Simulation summary

Crystal	Symmetry	Case	Method	Remark	Substitutional energy [eV]
PdAu$_{4}$Ag$_{4}$	I4/mmm	Pt$_{Ag}$, 1 in 12	r2SCAN+SOC	doubtful: it includes the strain energy of another functional's geometry	0.25
LiAlO$_{2}$	I4$_{1}$/amd	Cd$_{Al}$, 1 in 10	BEEF-vdW	-	7.81
Cs$_{2}$ZrBr$_{5}$I	I4mm	Rb$_{Cs}$, 1 in 8	AM05	doubtful: it includes the strain energy of another functional's geometry	0.36
Mg$_{3}$Nb$_{6}$O$_{11}$	P-3m1	Br$_{O}$ (next to 1 Mg and 3 Nb), 1 in 22	PBEsol	-	3.73